MACE-MPA-0 (machine-learned potential) run on Ca7Sb3O2 (space group I4/mmm), on the lattice of Ca7Bi3O2 finished: Voigt–Reuss–Hill shear modulus = 27.56 GPa, Young's modulus (Voigt–Reuss–Hill average) = 66.60 GPa, C11 = 75.46 GPa, C12 = 24.42 GPa, C13 = 22.20 GPa, C33 = 57.40 GPa
PBEsol+D3 run on HZn2PO5 (space group P-1) (remark: doubtful: it includes the strain energy of another functional's geometry) finished: heat of formation = -1.80 eV per atom
HSE run on cesium aluminum telluride (CsAlTe2) (space group Immm), 4 GPa finished: calculated band gap = 1.95 eV
PET-MAD-S 1.6 (machine-learned potential) run on Rb2AsSiH (space group P21/m) finished: atomic volume = 27.8 Å³ per atom
r²SCAN run on La2CoIn8 intermetallic (space group P4/mmm) finished: heat of formation = -0.43 eV per atom
r2SCANh run on LiTaO3 (space group Pnma) finished: calculated Eg (direct) = 3.921 eV [expt.: LiTaO3 (R3c): smallest direct gap 4.9 eV (298 K)]
MACE-MPA-0 (machine-learned potential) run on Ca2Ni2Al (space group Immm) finished: lowest optical phonon frequency at Γ (imaginary shown as negative) = 100.9 cm⁻¹
MACE-MPA-0 (machine-learned potential) run on magnesium tin oxide (Mg2SnO3) (space group P2/m) finished: atomic volume = 12.5 Å³ per atom
HISS run on Pu2Pt2In intermetallic (space group P4/mbm) (remark: not the ground state) finished: near-Fermi-level density of states (DOS, window half-width ≈ 0.2 eV) = 0.417 states/eV per atom, DOS spin polarization near EF = -3.30 %, maximum local spin moment = 4.741 Bohr magnetons
GGA-PBEsol run on Ba2Mo2PO5 (space group P4/mmm) finished: near-Fermi-level density of states (DOS, window half-width ≈ 0.2 eV) = 0.253 states/eV per atom, Voigt–Reuss–Hill shear modulus = 88.24 GPa, Young's modulus (Voigt–Reuss–Hill average) = 225.4 GPa, C11 = 295.4 GPa, C12 = 147.4 GPa, C13 = 71.24 GPa
HSE06+D3(BJ) run on C6H8O2 (space group C2/c) finished: calculated band gap = 3.56 eV
MACE-MPA-0 (machine-learned potential) run on cesium platinum antimonide (Cs2PtSb2) (space group Cmcm) finished: heat of formation = -0.50 eV per atom
GGA-PBEsol run on BiFe2F9 (space group P321) (remark: not the ground state) finished: atomic volume = 14.5 Å³ per atom
r²SCAN run on Cd3Zn3SeTe5 (space group P2/m), 4.5 GPa finished: a = 7.034 angstrom, unit-cell edge length b = 4.033 angstrom, cell length c = 9.945 angstrom, calculated density = 7.360 g/cc, avg. NN distance rNN = 2.775 angstrom, min. Zn–1NN distance = 2.718 angstrom
GGA-PBEsol run on CuAg2Sn4 intermetallic (space group C2/m) finished: near-Fermi-level density of states (DOS, window half-width ≈ 0.2 eV) = 0.349 states/eV per atom
r2SCAN+D3(BJ) run on C10H4Cl5NO2S (space group P-1) (remark: without LO-TO splitting) finished: highest phonon wavenumber at q = 0 (without LO–TO splitting) = 3204 cm⁻¹